Q: What does r2SCAN give for SrPt2SnSi (space group P4/nmm, #129)?
A: The real part of the dielectric constant at a wavelength of 633 nm is -9.3 and the Im(ε) at 633 nm is 17.

Task: estimate the r2SCAN result for Ca2Pt2Si3 (space group Cmcm).
Answer: real part of the dielectric constant at a wavelength of 633 nm 7.0 and Im(ε) at 633 nm 13

Task: estimate the r2SCAN result for CaGa2Al (space group Pnma, #62).
Answer: real part of the dielectric constant at a wavelength of 633 nm 10 and Im(ε) at 633 nm 23

Task: estimate the r2SCAN result for Sr2CoZnN (space group P4/mmm, #123).
Answer: real part of the dielectric constant at a wavelength of 633 nm 0.31 and Im(ε) at 633 nm 9.5

Task: estimate the r2SCAN result for Zr7Rh2Pt2 (space group Imm2, #44).
Answer: real part of the dielectric constant at a wavelength of 633 nm -3.0 and Im(ε) at 633 nm 22

Q: What does r2SCAN give for Ba2Pd3Ga (space group Cmcm, #63)?
A: The real part of the dielectric constant at a wavelength of 633 nm is 2.3 and the Im(ε) at 633 nm is 15.

Task: estimate the r2SCAN result for PaSc2Co2 (space group Immm, #71).
Answer: real part of the dielectric constant at a wavelength of 633 nm 7.8 and Im(ε) at 633 nm 29

Task: estimate the r2SCAN result for Sr2ZnSn3 (space group Pmm2, #25).
Answer: real part of the dielectric constant at a wavelength of 633 nm 7.3 and Im(ε) at 633 nm 18

Task: estimate the r2SCAN result for La4Pd12Ge (space group Im-3m).
Answer: real part of the dielectric constant at a wavelength of 633 nm 9.5 and Im(ε) at 633 nm 15

Task: estimate the r2SCAN result for Co3NiRh4 (space group I4/mmm, #139).
Answer: real part of the dielectric constant at a wavelength of 633 nm -13 and Im(ε) at 633 nm 29

Q: What does r2SCAN give for Sr2Au3ZnSn4 (space group P-4m2, #115)?
A: The real part of the dielectric constant at a wavelength of 633 nm is 1.4 and the Im(ε) at 633 nm is 17.

Q: What does r2SCAN give for Hf4Cu2Zn5 (space group P2/m, #10)?
A: The real part of the dielectric constant at a wavelength of 633 nm is -6.1 and the Im(ε) at 633 nm is 18.